## interstitial B at the metastable form of the coincidence interface of C54 TiSi2(001) with N-terminated TiN(111), most stable site, one solute atom per 1.38 nm², matched at 7:19 surface cells, rotated by 4.2°, TiN strained by -3.1% and -3.6%, with a the shortest axis and c the longest
DFT (r2SCAN) results
remark: an idealized interface, with no sites tried inside the TiN; the clean interface may be only metastable
minimum B-Si distance from the solute: 1.93 Å
minimum B-Ti distance from the solute: 2.48 Å
net Bader charge of the B solute: -2.25 e
Voronoi cell volume of the B solute: 10.7 Å³